## CrSeBr [P3m1], sheet, 1 layer
rMS-RPBEl results
magnetic moment per atom: 1.0 Bohr magnetons per atom

## Co3Pt3Ni2 [Immm], (100) surface, 7.3 Å film
DFT-PBEsol results
magnetic moment per atom: 1.0 Bohr magnetons per atom

## intermetallic Co8Al(110) surface [I4/mmm], d_slab = 10.5 Å
DFT-PBEsol results
magnetic moment per atom: 1.4 Bohr magnetons per atom

## intermetallic FeCu2Al4(0001) surface [R-3m], d_slab = 6.6 Å
PBEsol+SOC results
magnetic moment per atom: 0.1 Bohr magnetons per atom